DFT results

| crystal | space group | method | result |
|---|---|---|---|
| As4CoFeMn4 | No. 23 | r2SCAN | density 5.52 g/cm³; energy above competing phases 191 meV/atom; cohesive energy 3.59 eV/atom; states at Fermi level 0.26 per eV per atom |
| CuLuNi2Zn2 | No. 65 | r2SCAN | density 9.42 g/cm³; energy above competing phases 0 meV/atom; cohesive energy 3.75 eV/atom; states at Fermi level 0.49 per eV per atom |
| IrSiTa | No. 62 | r2SCAN | density 15.14 g/cm³; energy above competing phases -172 meV/atom; cohesive energy 7.46 eV/atom; states at Fermi level 0.17 per eV per atom |
| AlCd2Cs2InTe6 | No. 15 | r2SCAN | density 4.82 g/cm³; energy above competing phases -1 meV/atom; cohesive energy 2.77 eV/atom |